Computed values

Within rev-vdW-DF2, pyrrole adsorbed on bare θ-TaN(0001), ending in Ta (coverage 1.12 per nm², intact) (remark: the same calculation in r2SCAN+rVV10 missed its lab check; the surface is metastable, as it has a lower form) is found to have a ΔE_ads (negative means binding) of -3.19 eV.

The band of the bend of SiH bonded to three Si (the higher in wavenumber of 2 such; one mode per cell) at the reacting site before the step SiH3CH3(g) → SiH2CH3* + H* (at two bonded surface atoms (bare Si and bare Si)) on H/Si(110) (H-capped everywhere but the reacting site) (supercell cross-section 1.3 nm²) was studied in PBEsol (remark: not checked against measurements; rough, from few k-points), where its total in-plane IR intensity per cell (both components added) equals 480 km/mol.

Within r²SCAN, the (312) twin boundary in rutile SnO2 (remark: not checked against measurements) is found to have a bulk cleavage energy on the grain boundary planes of 4.09 J/m^2.

A Ga atom (neighbours O at 1.89, 1.93, 1.99, 2.03, 2.05 and 2.11 Å; nearest metal Ga at 2.86 Å; 4.51 Å from the defect) at an O vacancy (charge +1; the missing O was bonded to 2 Ga and 1 Zn; nearest metals Ga at 1.7 Å, Ga at 1.8 Å, Zn at 2.0 Å, In at 3.7 Å and Zn at 3.8 Å) in InGaZnO4 with an amorphous structure was studied in LAK on r2SCAN geometries (remark: a learned potential made the glass; this form is never the stable one in HSE06), where its s-projected atomic spin population (PAW sphere) equals 0.002 electrons, its p component of the local spin magnetization in the PAW sphere equals 0.001 electrons and its d component of the site-projected spin magnetisation (PAW sphere) equals 0.001 electrons.